Q: What does SevenNet-l3i5 (machine-learned potential) give for PdAu (R-3m)?
A: The volume is 16.8 Å³/atom.

Task: estimate the PET-OMat-S (machine-learned potential) result for SnSi4Ge5 (I-4) (+1% uniaxial strain along [100]).
Answer: volume 23.4 Å³/atom

Task: estimate the PET-OMat-S (machine-learned potential) result for In$_{2}$GaAlAs$_{2}$P$_{2}$ (Pmm2).
Answer: volume 24.9 Å³/atom

Task: estimate the DFT-PBE result for In$_{3}$GaAsSb$_{3}$ (Pmm2).
Answer: volume 33.1 Å³/atom